SnGe2SeTe2(010) (space group Cm, No. 8), 4.2-Å-thick slab
functional: HSE03
remark: doubtful: the k-mesh, or the interpolation on it, may be too coarse
calculated E_g^dir: 1.096 eV

TaNbC(11-20) (space group P3m1, No. 156), 6.2-Å-thick slab
functional: optB86b-vdW
electron work function: 3.8 eV

Zr3TiSe2Te6 (space group P2/m, No. 10), 2D form, thickness of 2 layers
functional: rev-vdW-DF2
electron work function: 5.1 eV

MgZn2SSe2(11-20) (space group P3m1, No. 156), 6.0-Å-thick slab
functional: LDA
ionisation energy: 6.1 eV

CsRbCa2Bi2 (space group P4mm, No. 99)
functional: LDA
bulk modulus: 20 GPa

FrInO2(110) (space group I-42d, No. 122), 20.2-Å-thick slab
functional: r²SCAN+rVV10
ionisation energy: 4.7 eV

MnFe5CoNi5 (space group P4mm, No. 99), Cr on the Fe site (Cr_{Fe}) (site 4 of 5), 20% Cr doping
functional: PBEsol+SOC
average DOS within approximately ±0.4 eV of the Fermi level: 1.049 states/eV per atom
net magnetic moment of the simulation cell (spin only): 12.96 Bohr magnetons
largest on-site spin moment: 2.467 Bohr magnetons
max. abs. orbital moment on a single atom: 0.054 Bohr magnetons

Pt2AuZn6(100) (space group C2/m, No. 12), 8.1-Å-thick slab
functional: HSE12s
electron work function: 4.3 eV

SrTe2 (space group Pnma, No. 62), Se on the Te site (Se_{Te}) (8-fold site), 6.25% Se doping
functional: HSE06
lattice parameter a: 8.037 Å
unit cell dimension b: 4.401 Å
c: 11.16 Å
mean distance between the dopant and its 8 nearest neighbours: 3.310 Å
volumetric strain based on volume per atom: -1.009 %

Fe7Co (space group P-6m2, No. 187)
functional: EAM (force field)
lowest optical-branch frequency at the BZ center (negative for an imaginary mode): 38.06 cm^-1

HgZn2S3 (space group R3, No. 146), neutral Zn on the Hg site (Zn_{Hg}) (site 1 of 2), 24-atom cell, chemical potentials of the pure elements
functional: PBEsol
formation energy: -1.4 eV

Nb2Pt3S6Se4 (space group P3m1, No. 156), Al on the Nb site (Al_{Nb}) (next to 6 S), 1 of 6 replaced
functional: HSE06
average DOS within approximately ±0.4 eV of the Fermi level: 0.196 states/eV per atom